Calculated properties

Task: estimate the r²SCAN result for tetragonal LaTcSiH (space group #129) (remark: the magnetic order is undecided).
Answer: net magnetic moment 0.23 μB per atom

Q: What does r2SCAN+rVV10 give for tetragonal CsAgCl2?
A: The net magnetic moment is 0.00 μB per atom.

Q: What does r2SCAN+rVV10 give for trigonal Mg3SnBr6Cl2 (space group #164)?
A: The net magnetic moment is 0.00 μB per atom.

Q: What does HSE06 give for cubic Rb2AgGaF6 (space group #225)?
A: The net magnetic moment is 0.00 μB per atom.

Task: estimate the r2SCAN+rVV10 result for orthorhombic ZrSb (space group #63) (remark: the magnetic order is undecided).
Answer: net magnetic moment 0.04 μB per atom

Task: estimate the HSE06+D3 result for trigonal BaZnAsH (space group #164).
Answer: net magnetic moment 0.00 μB per atom

Task: estimate the r2SCAN+rVV10 result for Sr4GeS5 (space group P21/m).
Answer: net magnetic moment 0.00 μB per atom

Task: estimate the r²SCAN result for cubic Rb2MnF6 (space group #225).
Answer: net magnetic moment 0.33 μB per atom

Q: What does r²SCAN give for LaAgGeS4 (space group Ama2)?
A: The net magnetic moment is 0.00 μB per atom.

Q: What does r²SCAN give for hexagonal LuMn3B2 (space group #191)?
A: The net magnetic moment is 1.10 μB per atom.

Task: estimate the r²SCAN result for Sr2NbSbO6 (space group R3).
Answer: net magnetic moment 0.00 μB per atom

Task: estimate the r²SCAN result for hexagonal CaPd2Zn3 (space group #191).
Answer: net magnetic moment 0.00 μB per atom